transition-state theory on rev-vdW-DF2//r2SCAN+rVV10 predicts that bis(cyclopentadienyl)cobalt adsorbed on a full inhibitor layer of acetic acid (bound by AcOH + OH* → C2H3O2* + H2O; 3.4 per nm²), less one molecule per cell, on amorphous SiO₂ with 4.1 OH/nm² (1.45 nm² surface unit cell) (remark: not checked against measurements; one patch of a glass that a learned potential made; the slab has a lower form; with estimated vibrations) has an Arrhenius activation energy for molecular desorption (250 °C) of 0.46 eV, a log10(k_des/s⁻¹) for molecular desorption at 150 °C of 10.7, a log10(k_des/s⁻¹) for molecular desorption at 250 °C of 11.8 and a log10(k_des/s⁻¹) for molecular desorption at 350 °C of 12.5.

harmonic transition-state theory on rev-vdW-DF2 gives the reaction SiCl2I2* → SiClI2* + Cl* on Mo/Si-terminated tetragonal MoSi2(110) (remark: this method missed its lab check on barriers) a 200 °C forward rate constant, log10(k/s⁻¹) of 9.6, a 300 °C forward rate constant, log10(k/s⁻¹) of 10.1, a 400 °C forward rate constant, log10(k/s⁻¹) of 10.5, a log10 of the reverse rate constant in s⁻¹ at 300 °C, per site at unit coverages of 3.0 and a log10 of the reaction probability per gas-surface collision at 300 °C of 0.0.

rev-vdW-DF2 predicts that the MoO(OH)F₂/Mo(110) adsorption system has a sum of net atomic Bader charges over the adsorbate of -1.67 e, a ΔWF on adsorption, 1.12 nm² per adsorbate of 0.30 eV and a wavenumber of the stiffest harmonic adsorbate mode of 3542 cm⁻¹.

harmonic transition-state theory on r2SCAN+rVV10//rev-vdW-DF2 gives the reaction SiClI* → SiI* + Cl* on Si-terminated NbSi2(10-12) (remark: the same calculation in rev-vdW-DF2 missed its lab check on barriers) a 200 °C forward rate constant, log10(k/s⁻¹) of 8.3, a 300 °C forward rate constant, log10(k/s⁻¹) of 9.0 and a 400 °C forward rate constant, log10(k/s⁻¹) of 9.5.

r2SCAN on HSE06 geometries gives a N-site vacancy (V_{N}) in Si₂N₂O [Cmc2₁] (charge 0, spin 1/2, about C1 symmetry, nucleus: Si with 1 O at 1.63 Å and 2 N at 1.72 to 1.75 Å, 3.22 Å from the atom with the most spin) (remark: a lower, rearranged state exists; the state is in doubt; the isotropic part lacks core polarization) an A_iso(²⁹Si) of -358 MHz and an anisotropic ²⁹Si hyperfine constant b (A∥ = a + 2b) of -20.7 MHz.

HSE06 on r2SCAN+rVV10 geometries gives a freestanding (110)-oriented monoclinic Hf₀.₅Zr₀.₅O₂ (P21/c) thin film with a thickness of 7 cation layers (layered order with Hf and Zr each on every other plane, no surface passivation) (remark: this method missed its lab check; the k-mesh can miss a band edge) a depth of the bulk valence band maximum below the higher of the two surface vacuum levels of 6.94 eV and a bulk-based ionization potential (IP) of the surface with lower E_vac of 6.81 eV.

PBEsol ΔSCF on r2SCAN+rVV10 geometries predicts that a surface Si atom (bonded to F and 2 Si, and to O of the adsorbate; 1.4 Å below the adsorbate-free surface's top heavy atom) beside reacted acetic acid (inserted into a surface Si-Si bond) on Si(100)-(2×1), with one F on each dimer atom (coverage 0.85 per nm²) (remark: other products may be lower) has a Si 2p3/2 binding energy (referenced to the vacuum level of the adsorbate-free surface, calibrated to one measured line) of 107.28 eV and a Si 2p3/2 CLS relative to the substrate component of 1.65 eV.

r2SCAN predicts that Sc-doped m-HfO₂ (space group P21/c), 6.25 cat.% Sc, with 1.56% compensating and 1.56% uncompensated vacancies on the O sites (σ = 0, single SQS configuration, Hf₃₀Sc₂O₆₂) (remark: not checked against measurements) has a relative energy (polar Pca2_1 phase = 0) of -55.4 meV per formula unit.

rev-vdW-DF2 predicts that Mo(N(CH3)2) adsorbed on Si-terminated Mo5Si3(110) has a sum of net atomic Bader charges over the adsorbate of 0.26 e, a ΔWF on adsorption, 1.01 nm² per adsorbate of -0.77 eV and a wavenumber of the stiffest harmonic adsorbate mode of 2995 cm⁻¹.

scalar-relativistic r2SCAN gives a free pair of neutral antimony and lutetium atoms (lowest electronic state identified) an E_HOMO at R = 0.4 Å of -4.83 eV, an E_HOMO at R = 0.45 Å of -4.39 eV, an E_HOMO at R = 0.5 Å of -4.10 eV, an E_HOMO at R = 0.6 Å of -4.39 eV, an E_HOMO at R = 0.7 Å of -4.47 eV and an E_HOMO at R = 0.8 Å of -4.91 eV.

a collision-limit estimate on r2SCAN-D4//PBE0-D3(BJ) gives the gas-phase reaction BCl2(NCO) → BCl2 + NCO (remark: not checked against measurements) a maximum possible log10 k∞ at 200 °C, k∞ in s⁻¹ of -40.0, a maximum possible log10 k∞ at 300 °C, k∞ in s⁻¹ of -29.8 and a maximum possible log10 k∞ at 400 °C, k∞ in s⁻¹ of -22.6.

ωB97M-V//ωB97X-D3(BJ) predicts that gaseous CrOF3 (name: trifluorooxochromium) (remark: not checked against measurements; unsure, as CCSD(T) disagrees; the double hybrid and the other functionals disagree) has a first vertical ionization energy of 12.03 eV and an adiabatic ionization energy (AIE) of 11.56 eV.

r2SCAN gives a Ga atom (bonded to 4 O; 4.00 Å from the defect) at an O vacancy (charge 0; the missing O was bonded to 3 In and 1 Ga; nearest metals In at 1.3 Å, Ga at 2.0 Å, In at 2.4 Å, In at 2.5 Å and Zn at 3.1 Å) in amorphous In-Ga-Zn oxide (In:Ga:Zn = 1:2:1) (remark: such values missed their lab check; a learned potential made the glass) a nuclear quadrupole coupling constant C_Q of ⁷¹Ga of -25.3 MHz and a η (EFG) of 0.80.

ωB97M-V/SMD//B3LYP-D4 with 12 explicit outer waters predicts that [MoO₂(C₂O₄)(H₂O)₂](aq) (octahedral, singlet, ligand bound by 2 carboxyl O; ligand, in any protonation state: oxalate) has a total charge on the outer waters from IAO population analysis of 0.32 e.

r2SCAN gives N solute at the hcp Ru Σ7 (0001) twist grain boundary (solute concentration at the boundary of 1 atom/1.33 nm²) (remark: only its sign was checked against measurements) a ΔW_sep per solute atom (Rice-Wang), solute at the most stable site of either fracture surface, negative for embrittlement of -1.59 eV and a change in the Griffith work of interfacial separation due to the solute (most stable site on either fracture surface) of -0.19 J/m².

HSE06 on r2SCAN geometries predicts that an O atom (bonded to 3 In; 3.98 Å from the defect) at an O vacancy holding two H (charge +2; as one H on metal and a hydroxyl; the missing O was bonded to 2 In and 1 Ga; nearest metals Ga at 1.8 Å, In at 2.3 Å, In at 2.4 Å, Ga at 3.2 Å and In at 3.4 Å) in InGaZnO₄ in a low-density amorphous state at 5.24 g/cm³ (remark: such values missed their lab check; a learned potential made the glass) has a C_Q(¹⁷O) of 5.97 MHz.

PBEsol ΔSCF on r2SCAN+rVV10 geometries gives a surface Co atom (bonded to 9 Co, and to F and Mo of the adsorbate; level with the adsorbate-free surface's top heavy atom) beside reacted MoF6 (split into F5Mo (on Co) and F (on Co)) on Co(0001) (clean surface) (θ = 1.19 nm⁻²) (remark: its lab check passed, but had no case like this; its calibration, in a metal, may not carry over; other products may be lower; about the mean of a spin-split line) a BE(Co 2p3/2) relative to the Fermi edge with single-line experimental calibration of 778.26 eV.

r2SCAN+rVV10 gives H₂O₂ adsorbate on a distorted, bare cubic TaN(100) slab (0.65 intact molecules per nm²) (remark: the thin slab distorts; the surface is metastable, as it has a lower form; at best metastable, as a reacted form is lower in r2SCAN+rVV10) a closest bonding distance of adsorbate O to surface Ta of 2.26 Å, a smallest H-acceptor separation among adsorbate-donated O-H···N hydrogen bonds of 1.76 Å, a largest adsorption-induced change in O-H bond length of 0.039 Å and a maximum change in O–O bond length upon adsorption of 0.012 Å.

r2SCAN+rVV10 gives wurtzite Al₀.₆₇Sc₀.₃₃N alloyed with B at 16.7% of the cation sites (film orientation (0001), -1% biaxial strain, Al₂₄Sc₁₆B₈N₄₈ simulation cell, one quasi-random structure) a CN_eff(Al) of 4.0, a mean bond length around Al of 1.891 Å, a CN_eff(Sc) of 4.1, a mean bond length around Sc of 2.084 Å, a CN_eff(B) of 3.2 and a mean bond length around B of 1.536 Å.

r2SCAN on r2SCAN+rVV10 geometries gives a free-standing (101) film of 6 cation layers cut from polar orthorhombic (Pca21) ZrO2 (polar axis c, with 1 × (F⁻ added on the positive face and O replaced by F on the negative face) per 37 Å² cell) (remark: not checked against measurements) a surface energy (mean of both faces, relative to the crystal and free HF and H2O at 0 K) of 1.0 J/m², a relative energy (references: monoclinic P21/c bulk, free HF and free H₂O, 0 K) of 433.4 meV per cation, a bulk energy of the parent phase with respect to monoclinic P21/c bulk of 50.0 meV per cation, a formation energy per surface charge pair from the bare film and HF, with H₂O as byproduct (negative values are favorable) of -3.804 eV and an E_vac(P+ face) − E_vac(P− face) of -0.77 eV.

HSE06 gives C on Si's site with added H near the interface of HfO2/SiO2 on Si0.75Ge0.25(001) strained to Si (depth 3.1 Å in Si₀.₇₅Ge₀.₂₅ from interface 1, upper Si₀.₇₅Ge₀.₂₅(001)/SiO₂ interface) (remark: one site in one model; shallow levels aren't counted) a lowest-energy charge state with the Fermi level at the Si₀.₇₅Ge₀.₂₅ valence band edge of 0.00 e and a q(E_F = E_CBM), Si₀.₇₅Ge₀.₂₅ of -1 e.

PBEsol predicts that the H adatom on the (111) surface of Cu [Fm-3m] (hcp-hollow adsorption of H midway between close-packed steps (type B, triangular microfacet), 3-fold coordinated by terrace Cu, H–H spacing 7.6 Å in the step direction, unreconstructed vicinal (332) with 11.7 Å terraces) (remark: converged only to about 0.04 eV) has a work function change relative to the clean surface of 0.03 eV.

PBE0-D3(BJ) predicts that the gas-phase reaction TiF3Cl → TiF3 + Cl has a d(Ti-Cl) to the leaving ligand in the reactant of 2.178 Å, a Wiberg-Mayer bond order to the leaving group (total) of 1.03, a relaxed bond stiffness (inverse compliance) of the bond being cleaved of 269 N/m, a Bader charge of the leaving ligand in the reactant of -0.54 e and an electronic dissociation energy to unrelaxed fragments of 432 kJ mol⁻¹.

DD-r2SCAN gives the Mg–vacancy complex (Mg_{Al}–V_{Al}) in w-AlN (lowest-energy structure taken separately for each charge) (remark: the pair may not be bound; not checked against measurements) a relaxation volume at charge -2, Fermi level at the top of the valence band of 9.6 Å³, a defect relaxation volume in charge state -2 at E_F = E_CBM of -4.4 Å³, a dE_f/dε_∥ ((001) biaxial strain, tension positive, charge state -2, E_F = E_VBM) of -477 meV/%, a rate of change of the formation energy with uniaxial-stress tensile strain along [100], q = -2, Fermi energy at the valence band edge, lowest value over orientations of -193 meV/% and a formation energy change per unit tensile strain under [100] uniaxial stress, highest value over orientations, q = -2, E_F at the valence band maximum of -158 meV/%.

rev-vdW-DF2//r2SCAN+rVV10 gives atomic N adsorbed on amorphous Al2O3 with 7.2 F per nm² (coverage 0.90 per nm²) (remark: not checked against measurements; one small patch, and a learned potential made the glass; the surface is metastable, as it has a lower form; a bond of the surface opens) an E_ads (negative for stable adsorption) of -2.26 eV and an E_ad referenced to 0.5 N₂ of 2.89 eV.

binary-encounter-Bethe (BEB) theory on Hartree-Fock orbitals with an ωB97M-V threshold gives gaseous Co(OH) (name: hydroxocobalt) (remark: not checked against measurements; its ionization threshold is unsure; Hartree-Fock's electronic state may differ from DFT's; spin-contaminated) a 70 eV total electron ionisation (EI) cross-section of 5.10 Å², a 100 eV total electron ionisation (EI) cross-section of 5.12 Å², a 200 eV total electron ionisation (EI) cross-section of 4.45 Å², a 500 eV total electron ionisation (EI) cross-section of 2.92 Å² and a 1000 eV total electron ionisation (EI) cross-section of 1.88 Å².

r2SCAN gives an O atom (bonded to 3 In and 1 Zn; 3.41 Å from the defect) at an O vacancy (charge +2; the missing O was bonded to 2 In, 1 Ga and 1 Zn; nearest metals Zn at 2.0 Å, In at 2.3 Å, In at 2.4 Å, Ga at 2.5 Å and Ga at 2.7 Å) in amorphous In-Ga-Zn oxide (In:Ga:Zn = 4:2:3) (remark: such values missed their lab check; a learned potential made the glass) a C_Q(¹⁷O) of 4.06 MHz and a η (EFG) of 0.65.

r2SCAN with a full core hole predicts that an O atom (neighbours Ga at 1.85 Å (which has 4 O), In at 2.15 Å (6 O), In at 2.20 Å (5 O), In at 2.54 Å (6 O)) in a-In–Ga–Zn–O with cation ratio In:Ga:Zn = 4:1:1 (defect-free, melt-quenched sample 1, broadened by 1 eV, energy scale aligned to the experimental peak of ZnO) (remark: not checked against measurements; a learned potential made the glass) has a peak absorption cross section at the oxygen K edge (1st peak out of 2) of 0.88 Mb and an oxygen K-edge photoabsorption cross section at peak 2 of 2 of 1.00 Mb.

RPBE-D3//r2SCAN+rVV10 predicts that Hf(NMe2)4 adsorbed on a free monolayer of MoS2 (coverage 0.72 per nm², intact) (remark: not checked against measurements) has an E_ads (negative for stable adsorption) of -0.76 eV.

rev-vdW-DF2 gives a supported Ni_3 cluster on bare m-HfO₂(-111) (lowest-energy isomer identified, without surface reaction) (remark: the same calculation in r2SCAN+rVV10 missed its lab check; rests on an intact structure that is metastable against reacting with the surface) an average adatom–adatom binding energy per atom of the cluster, isolated-adatom reference (positive = attractive) of 1.08 eV and an energy cost of splitting off one atom as an isolated adatom of 1.51 eV.

optB88-vdW//rev-vdW-DF2 gives the bond scission of adsorbed CH₃F that gives CH₃* and F* on rhodium (211) (remark: the same calculation in rev-vdW-DF2 missed its lab check) a barrier height from the adsorbed reactant to the transition state of 1.02 eV and a transition-state energy referenced to the vapour-phase reactant of 0.62 eV.

HSE06 gives an N vacancy near the interface of pseudomorphic Al0.25Ga0.75N on GaN(0001) (4.2 Å into the GaN from interface 1, the Ga face, (0001), of GaN against Al0.25Ga0.75N, at a site bonded to 4 Ga) (remark: one site in one model) a net spin moment of the cell at charge -1 of 0.00 μ_B and a shortest Ga···Ga separation across the vacancy, charge state -1 of 2.67 Å.